First-principles data

Pt4TaHf3Si4 in Pm by r2SCAN => density of electronic states g(E) within roughly 0.4 eV on either side of the Fermi level 0.359 states/eV per atom, mixing enthalpy with respect to Pnma HfPtSi and Pnma TaPtSi 5.324 meV per atom
ordered Hf0.8Zr0.2S1.8Se0.2 in P3m1, Hf_{i}⁰, 60-atom cell, from the pure elements by rev-vdW-DF2 (remark: doubtful: it includes the strain energy of another functional's geometry) => ΔE_f -1.34 eV
LaCO in C2/m, B_{C}, 1 in 8 by LDA => M_tot per cell 1 μB, largest on-site spin moment 0.508 μB
Ga4Pd3Ba in P4/mmm, V_{Ba}⁰, 32-atom cell by r2SCAN+SOC => density of electronic states g(E) within roughly 0.4 eV on either side of the Fermi level 0.443 states/eV per atom
WZn2O4 in C2/c, (001) slab, 10.8 Å film by HSE06 (remark: doubtful: this method may have relaxed the cell to another structure than the given one) => specific surface energy 0.73 J/m²
RbCuCl3 in C2/c, neutral Cl interstitial, 40-atom cell by r2SCAN (remark: doubtful) => M_tot per cell 7 μB, largest on-site spin moment 0.579 μB
Mg3Ca in P6_3/mmc, Sr_{Ca}, 1 in 12 by PET-OMAD-S (machine-learned potential) => ΔE_sub 0.21 eV
Ni4Pt4Co in I4/mmm, (100) slab, 11.9 Å film by HISS => density of electronic states g(E) within roughly 0.2 eV on either side of the Fermi level 0.282 states/eV per atom, spin polarization near E_F -14.95 %, largest on-site spin moment 2.531 μB
Ba4As2O in I4mm, (100) slab, 5.1 Å film by PBEsol => electron affinity χ 1.43 eV
GaSnBi in I4mm by PET-OMat-S (machine-learned potential) => Hill shear modulus 3.84 GPa, E_VRH 11.22 GPa, single-crystal elastic constant C11 60.47 GPa, single-crystal elastic constant C12 48.12 GPa, single-crystal elastic constant C13 40.00 GPa, single-crystal elastic constant C33 47.53 GPa
Y6Au5Sn in Cmmm by PET-OMat-S (machine-learned potential) => E_form -0.85 eV/atom
BiGa2SbO8 in Cmmm, (010) slab, 10.0 Å film by PBEsol+D3(BJ) => calculated direct gap E_g,dir 0.358 eV